Within r²SCAN, LaIrSn$_5$ [P4/mmm, tetragonal] is found to have an average interband ε₂ between 800 and 2500 nm of 43.

Within r²SCAN, Mg$_4$Rh$_2$PdAu [R-3m, rhombohedral] is found to have an average interband ε₂ between 800 and 2500 nm of 35.

Within r²SCAN, Mg$_2$PtGe [P6$_3$/mmc, hexagonal] is found to have an average interband ε₂ between 800 and 2500 nm of 17.

Within r²SCAN, the dysprosium iron silicide DyFe2Si2 [I4/mmm, #139] is found to have an average interband ε₂ between 800 and 2500 nm of 27.

HfCo$_2$Ga$_5$ [I4/mmm, tetragonal] was studied in r²SCAN, where its average interband ε₂ between 800 and 2500 nm equals 32.

Within r²SCAN, SrMnGa$_2$Ge [P4/mmm, tetragonal] is found to have an average interband ε₂ between 800 and 2500 nm of 20.

Ca$_2$CuSi$_2$ [C2/m, monoclinic] was studied in r²SCAN, where its average interband ε₂ between 800 and 2500 nm equals 9.8.

Within r²SCAN, CuAg$_5$ [C2/m, monoclinic] is found to have an average interband ε₂ between 800 and 2500 nm of 2.1.